Computed values

* AuSbO2 [P-1]: r2SCAN+rVV10 atomic volume 15 Å³/atom
* CrRuSbO7 [Cmcm]: r2SCAN+U+rVV10 atomic volume 12 Å³/atom